Crystal & Case & Method & Remark & Ionization energy [eV] \\
\hline
W2MoTe2SSe3 & sheet & PBEsol & doubtful & 5.0 \\
WTeSe & 2D slab & HSE06 & - & 5.2 \\
MgBr$_2$ & 2D slab & HSE06 & - & 8.2 \\
Cd$_3$ZnBr$_8$ & 2D slab, on the lattice of Cd3ZnCl8 & HSE06@PBE & - & 7.4 \\
Hf$_3$ZrSe$_7$Te & 2D slab, +2.4% biaxial strain in its plane & PBEsol & - & 5.2 \\
GaBCO & sheet & HSE03 & doubtful & 6.7 \\
Mo$_3$Se$_5$Te & 2D slab & PBE0@PBE & doubtful & 5.6 \\
MoS2 & sheet & HSE06 & - & 6.3 \\
GeBi2Te4 & sheet & PBE & doubtful & 4.6 \\
HfSn3S8 & sheet, +1% biaxial strain in its plane & r2SCAN & - & 7.2 \\
Ge2SeTe & sheet, +0.5% biaxial strain in its plane & r2SCAN+rVV10 & - & 4.4 \\
GeSnI$_4$ & 2D slab, -0.75% biaxial strain in its plane & PBE & - & 5.8 \\
HfTi$_2$Se$_6$ & 2D slab, +2.4% uniaxial strain in its plane, at right angles to a shortest lattice vector, other dimensions held & HSEsol & doubtful: the step to a band edge, which was taken from another method's bands, may not hold here & 5.5 \\
CdCl$_2$ & 2D slab & PBEsol+D3 & - & 7.9 \\
In$_2$BiSbSe$_3$Te$_3$ & 2D slab & LDA & doubtful & 5.8 \\
CaZnCl$_4$ & 2D slab & PBEsol & - & 7.9 \\